amorphous Ga2O3, O atom (of a hydroxyl; neighbours Ga at 1.89 Å (which has 4 O), Ga at 1.95 Å (5 O); H at 0.974 Å; 0.97 Å from the defect) at interstitial H (charge -1; as a hydroxyl; nearest metals Ga at 2.5 Å, Ga at 2.5 Å, Ga at 2.6 Å, Ga at 2.7 Å and Ga at 2.7 Å); HSE06 on r²SCAN geometries (remark: such values missed their lab check; a learned potential made the glass; metals trap two of the electrons, and in HSE06 such forms are almost never as stable as charge +1; includes a lasting rearrangement of the glass); ¹⁷O quadrupole coupling constant (C_Q): 7.54 MHz; electric-field-gradient (EFG) asymmetry η: 0.76
Ag (space group Fm-3m), free-standing 1.16 nm thick (110) film, 8 atomic layers, 300 K, current along [1-10]; RPBE on rescaled r²SCAN geometries (remark: not checked against measurements); width-normalized ballistic conductance at ΔE_F = -0.2 eV: 13.2 G₀/nm; width-normalized ballistic conductance at ΔE_F = -0.1 eV: 13.6 G₀/nm; width-normalized ballistic conductance at ΔE_F = +0.1 eV: 13.9 G₀/nm; width-normalized ballistic conductance at ΔE_F = +0.2 eV: 13.9 G₀/nm